* the reaction MoBr4* + H* → MoBr3* + HBr* on Si-terminated Mo3Si(110): r2SCAN+rVV10//rev-vdW-DF2 (remark: the same calculation in rev-vdW-DF2 missed its lab check; probably too high; only an estimate, as no saddle converged) activation barrier from reactants adsorbed at infinite separation 1.28 eV
* reaction Ir(Cp)* + O* → Ir* + cyclo[CH(O)CHCHCHCH]* on Ir(111): RPBE//rev-vdW-DF2 (remark: the saddle is only one stage's, and another may be higher; a much lower path may exist; DFT didn't follow the whole path) activation barrier from reactants adsorbed at infinite separation 3.23 eV
* the reaction NH* + O* → OH* + N* on Si-terminated tetragonal MoSi2(112): optB88-vdW//rev-vdW-DF2 (remark: the same calculation in rev-vdW-DF2 missed its lab check) activation barrier from reactants adsorbed at infinite separation 0.74 eV
* the reaction CNC(CH3)NC* + O* → CNC(CH2)NC* + OH* on Ru(0001): RPBE//rev-vdW-DF2 activation barrier from reactants adsorbed at infinite separation 1.85 eV
* the reaction Rh(Cp)* + H* → Rh* + CpH* on Rh(211): RPBE//rev-vdW-DF2 (remark: only an estimate, as no saddle converged) activation barrier from reactants adsorbed at infinite separation 0.84 eV
* step TaF2* + H* → TaF* + HF* on Al3Ta(110) with Al termination: r2SCAN+rVV10//rev-vdW-DF2 (remark: the same calculation in rev-vdW-DF2 missed its lab check; the saddle is only one stage's, and another may be higher; DFT didn't follow the whole path) activation barrier from reactants adsorbed at infinite separation 1.90 eV
* C2H2* + O* -> CHC* + OH* on Ni (111): rev-vdW-DF2 (remark: this method missed its lab check) activation barrier from reactants adsorbed at infinite separation 1.58 eV
* SiH4* + Cl* -> SiH3* + HCl* on Cu (111): rev-vdW-DF2 (remark: this method missed its lab check) activation barrier from reactants adsorbed at infinite separation 0.87 eV
* CH3CCH* + O* -> CH2CCH* + OH* on Mo (110): rev-vdW-DF2 (remark: this method missed its lab check) activation barrier from reactants adsorbed at infinite separation 1.72 eV
* the reaction Sc(Me-amd)* + H* → Sc* + HMe-amd* on Sc/Si-terminated ScSi(010) (axes c < a < b), HMe-amd: N,N'-dimethylacetamidine, Me-amd: N,N'-dimethylacetamidinate: RPBE//rev-vdW-DF2 (remark: the program warned about an electronic state) activation barrier from reactants adsorbed at infinite separation 2.59 eV
* reaction Al(CH3CH(CH2)CH3)3* + TiCpCl3* → Al(CH3CH(CH2)CH3)3Cl* + TiCpCl2* on Al-terminated γ-TiAl(110): RPBE//rev-vdW-DF2 (remark: may include the slab's own magnetism; the program warned about an electronic state; a lower minimum lies just before the saddle; only an estimate, as no saddle converged) activation barrier from reactants adsorbed at infinite separation 1.46 eV
* CH3NCH2* + O* -> CH3NCH* + OH* on W (110): RPBE//rev-vdW-DF2 activation barrier from reactants adsorbed at infinite separation 1.61 eV
* the reaction RuCl4* + Si* → RuCl3* + SiCl* on Ru/Si-terminated CsCl-type RuSi(110): optB88-vdW//rev-vdW-DF2 (remark: the same calculation in rev-vdW-DF2 missed its lab check; the barrier may be too low, as DFT didn't follow the whole path) activation barrier from reactants adsorbed at infinite separation 0.45 eV
* step in which adsorbed Ta(CH3)3Cl2 and adsorbed SiH3 react to give adsorbed Ta(CH3)3Cl and adsorbed SiH3Cl on Si-terminated TaSi2(10-12): RPBE//rev-vdW-DF2 (remark: further bonds break past the saddle) activation barrier from reactants adsorbed at infinite separation 1.29 eV
* the reaction TiI4* + SiI3* → TiI3* + SiI4* on Si-terminated C49-TiSi2(021) (axes a < c < b): r2SCAN+rVV10//rev-vdW-DF2 (remark: the same calculation in rev-vdW-DF2 missed its lab check; the surface itself rearranges; an adsorbate has partly split; close to its periodic image, so may depend on the cell's size; further bonds break past the saddle; the top lies below the separated reactants or products) activation barrier from reactants adsorbed at infinite separation 0.44 eV